DFT results

compound  space group  functional  result
La12Co2Ir5  C2/m  r2SCAN  plasma energy 2.05 eV; Fermi-surface rms average of vF 2.39 ×10⁵ m/s; λ × ρ0 30.1 ×10⁻¹⁶ Ω m²; minimum unscreened plasma frequency 1.78 eV; ħω_p (max) 2.27 eV; resistivity–mean free path product along the best axis 25.7 ×10⁻¹⁶ Ω m²
Ba11Os4O24  I41/a  r2SCAN shifted to the HSE06 gap  refractive index in the long-wavelength limit 2.40; electronic dielectric constant 5.74; refractive index at 589 nm 2.34; optical birefringence (λ → ∞) 0.051; birefringence at a wavelength of 589 nm 0.206; photon energy hν at the 1 per micron onset of direct absorption 1.35 eV
Y6RuCu5  Cmmm  r2SCAN  elastic stiffness C44 36.6 GPa; elastic stiffness C55 36.5 GPa; elastic stiffness C66 37.7 GPa
KBeUS4  P21/m  r2SCAN  DOS effective mass md* of the conduction band 4.8 m_e; Nc at 300 K 2.6e+20 cm^-3; energy offset of the next same-spin conduction band 0.27 eV; effective mass of holes 0.37 m_e; mdh* 0.66 m_e; effective density of states for holes at T = 300 K 1.3e+19 cm^-3
CoRh2Pt9  P4/mmm  r2SCAN  net magnetic moment μ 0.00 μB/atom
Na3Ti2O2(PO4)2F  Fmm2  r2SCAN shifted to the HSE06 gap  photon energy hν at the 1 per micron onset of direct absorption 5.66 eV; calculated E_onset − Eg 0.38 eV; photon energy hν at the 10 per micron onset of direct absorption 5.69 eV; absorption coefficient at 589 nm from direct transitions 0.00 per μm; maximum theoretical PV efficiency for a 0.5-micrometer-thick absorber (direct absorption only) 0.0 %
BaGaF5  P212121  r2SCAN  elastic stiffness C44 24.7 GPa; elastic stiffness C55 24.5 GPa; elastic stiffness C66 40.3 GPa
Nb2NiB2  Cmmm  r2SCAN  mean ε2 over 800–2500 nm (interband only, no Drude term) 34